Computed values

We ran DFT (LDA) on ZrO2:La,Ce (P21/c monoclinic), La on 12.5% and Ce on 6.25% of cation sites, compensating vacancies on 3.12% of O sites (zero pressure, one Zr26La4Ce2O62 SQS) and found that its orientationally averaged static dielectric constant, clamped cell is 21.4, its lowest principal static dielectric constant at constant strain is 18.7, its second-largest principal static permittivity at constant strain is 21.6 and its largest principal low-frequency dielectric constant, clamped (fixed strain) is 23.8.